Simulation summary

rutile TiO2 (space group P42/mnm) / DFT-PBE / energy relative to the Pnma structure: 19.71 meV/atom